Simulation summary

According to r²SCAN, cubic Sc2MnO4 [Fd-3m, cubic] has a K0 of 158 GPa.
According to AMSET without the carriers' screening of phonons (r²SCAN's bands fitted to HSE06's, with spin-orbit coupling), chalcopyrite ZGP [I-42d, tetragonal] has an AMSET-calculated hole mobility μh at 600 K of 115 cm²/Vs, a S (AMSET, p = 10¹⁹ cm⁻³, T = 600 K) of 410 μV K⁻¹, an AMSET hole mobility along the second-best axis at 600 K of 110 cm²/Vs, a Fröhlich scattering rate for holes in the pristine material at 600 K of 29.1 per ps, a POP share of the total hole scattering rate at 600 K (pure crystal) of 86 % and an AMSET electrical conductivity at 600 K for a hole concentration of 10¹⁹ cm⁻³ of 106 S/cm.
According to HSE, trigonal ScCu2YTe4 [P3m1, trigonal] has a theoretical smallest direct gap of 1.48 eV and a theoretical SOC-corrected band gap of 0.69 eV.
According to r²SCAN, tetragonal InAg2BS4 [I-4, tetragonal] has a G-modulus of 18 GPa and an elastic modulus of 49 GPa.
At the rev-vdW-DF2 level, Ba3PbCl4F4 [P4mm] shows a net magnetization of 0.00 μB/atom.
According to r²SCAN, tetragonal HfSiS [P4/nmm, tetragonal] has an E_form of -1.27 eV per atom.
At the ensemble Monte Carlo (on r²SCAN's valleys corrected by HSE06) level, CuAu-ordered AlGaAs2 [P-4m2, tetragonal] (bands: hse06, direction: fastest, kelvin: 300, field: 100, length: 50) shows an electron peak velocity v_peak of 1.33 10⁷ cm/s, a field required for 90% of maximum electron velocity of 12 kV/cm, an electron drift velocity reduction from E_peak to 2E_peak of 12 %, a v_drift (electrons, F = 100 kV/cm) of 0.98 10⁷ cm/s, a mean electron energy ⟨E⟩ (F = 100 kV/cm) of 0.401 eV and an electron ⟨v⟩ over the first 50 nm travelled at F = 100 kV/cm of 1.94 10⁷ cm/s.
At the r²SCANh level, ZnBeTe2 [P-4m2] shows a net magnetization of 0.00 μB/atom.
At the r²SCAN+rVV10 level, a delta-Al3Pd2(10-10) slab [P-3m1, trigonal] shows a specific surface energy of 1.78 J m⁻².
According to Boltzmann equation in r²SCAN, monoclinic CuY4I5 [C2/m, monoclinic] (remark: without scattering by electrons; metallic, and in good metals electrons carry most of the heat; the lattice part leaves out scattering by electrons, so may be too high) has a r2SCAN Boltzmann-transport lattice thermal conductivity anisotropy (highest/lowest direction) at 300 K of 3.45, a lowest principal lattice thermal conductivity at 300 K from the phonon Boltzmann equation with r2SCAN force constants of 0.57 W m⁻¹ K⁻¹ and a lattice thermal conductivity (κxx + κyy + κzz)/3 at 300 K in r2SCAN of 1.11 W m⁻¹ K⁻¹.
According to HSE, trigonal Ca2SrO3 [P-3m1, trigonal] has a theoretical Eg of 5.00 eV.
According to r²SCAN, triclinic lanthanum(III) oxide (La2O3) [P1, triclinic] (non-spin-polarized) has an E_form of -3.61 eV per atom. In the lab, La2O3 (P-3m1) shows a formation enthalpy of -447 kcal/mol (298 K).
According to r²SCAN, cubic PbCdNa2 [F-43m, cubic] has an E_form of -0.24 eV per atom.
According to r²SCAN, Li11TiP5 [Cm] has a G-modulus of 34 GPa and an elastic modulus of 80 GPa.
According to r²SCAN, for the best-conducting or the mean polarisation, rhombohedral Th2SeI2 [R-3m, rhombohedral] (remark: above a zero of ε1 at 2.01 eV that is too damped to count) has an Epl of the lowest plasmon mode (best-conducting or average polarization) of 15.87 eV.
According to r²SCAN, orthorhombic SnPd5Mg2 [Pbam, orthorhombic] has a net magnetization of 0.00 μB/atom.
According to r²SCAN, orthorhombic Ti2Mg3O7 [Cmc21, orthorhombic] has a lattice thermal conductivity κa at 300 K from r2SCAN BTE calculations of 3.66 W m⁻¹ K⁻¹, a κL along b at 300 K (r2SCAN, phonon BTE) of 4.06 W m⁻¹ K⁻¹, a κph ∥ c (300 K, BTE, r2SCAN) of 3.74 W m⁻¹ K⁻¹, a Λ at κ_cum/κL = 0.5 (r2SCAN phonon BTE, 300 K) of 20.3 nm, a direction-averaged phonon thermal conductivity of the isotopically pure crystal at 300 K from the Boltzmann transport equation with r2SCAN of 3.83 W m⁻¹ K⁻¹ and a four-phonon scattering rate of heat-carrying phonons normalized to their total rate at 300 K (Boltzmann equation, r2SCAN functional) of 11.4 %.
At the r²SCAN level, Mg6Ge2Si [Immm] shows an electronic dielectric permittivity εel (r2SCAN meta-GGA) of 12.95.
At the an optimally tuned hybrid (PBE-based) level, PbTi3O7 [P21/m] shows a tuned SR EXX fraction of 19.1 % and a Wannier function spread (tuning orbital) of 2.07 Å².
According to GGA-PBEsol, ZrTa2C3 [P-3m1] has an E_form of -0.79 eV per atom.
According to r²SCAN+rVV10, trigonal InGeSe3 [P-31m, trigonal] has a K0 of 32 GPa.
According to r²SCAN+rVV10, orthorhombic perovskite cadmium metastannate has an E_form of -1.71 eV per atom.
At the r²SCAN level, hexagonal Sn4Mn6LuGe2 [P6/mmm, hexagonal] shows a net magnetization of 0.00 μB/atom.
At the a photodiode's simulation (drift-diffusion, with HSE06's gap and AMSET on r²SCAN's bands) level, NaBO2 [R-3c] (remark: for evenly absorbed light, since the calculation absorbs none) shows a photodiode 3 dB bandwidth of 0.30 GHz and a photocurrent density at saturation of 56.4 A/cm².
At the r²SCAN+rVV10 with the gap of HSE06, with independent particles level, orthorhombic Ga2Ru [Fddd, orthorhombic] shows a largest principal refractive index in the long-wavelength limit of 4.89 and a single-oscillator energy E0 of 2.7 eV.
According to r²SCAN, L10 iron palladium [P4/mmm, tetragonal] has a density ρ of 9.84 g/cm³, a formation energy with respect to competing phases of 8 meV per atom, a cohesive energy of the solid of 4.50 eV per atom and a density of states at the Fermi level of 0.61 per eV per atom.
According to r²SCAN+DMFT at 600 K with a fixed double counting, paramagnetic, with an assumed rate for phonons, Heusler TiCo2Ge has a dc resistivity ρ at T = 600 K (DMFT) of 132 μΩ-cm.
According to r²SCAN, an orthorhombic Ti2LaN2(105) slab [Immm, orthorhombic] has a work function Φ of 2.65 eV.
According to a fit to the RPA's screening (on r²SCAN's bands), rhombohedral SnTi2La4O12 [R-3, rhombohedral] has a screening parameter of 1.45 Å⁻¹.
According to r²SCAN, a tetragonal HgAg2O2(100) slab [P43212, tetragonal] has a specific surface energy of 0.61 J m⁻².
According to r²SCAN+U, trigonal Cr2Sc4O9 [P-3c1, trigonal] has a K0 of 198 GPa.
According to r²SCAN+rVV10, tetragonal InZn2AgTe4 [I-42m, tetragonal] has a wavenumber of the lowest optical phonon at the Γ point of 40 1/cm and a wavenumber of the highest vibrational mode at the Brillouin zone center with TO–LO splitting of 193 1/cm.